{"formula": "mercury tungstate", "sg": "C2/c", "case": "(110) facet", "xc": "r2SCAN meta-GGA", "surface energy per unit area [J/m²]": 0.5}
{"formula": "4H-zinc sulphide", "sg": "P6₃mc", "xc": "HSE06 hybrid DFT", "calculated band-gap energy [eV]": 3.4, "experiment": "band gap 3.85 eV (4H)"}